Simulation summary

Crystal & Space group & System & Method & Result \\
\hline
CaCo2Si2 & - & (100) film, about 10 Å thick & MS0 & work function Φ 4.0 eV \\
orthorhombic Ga₂Au₅Ca & #71 & - & hybrid DFT (HSE06) & calculated energy band gap 0.0 eV \\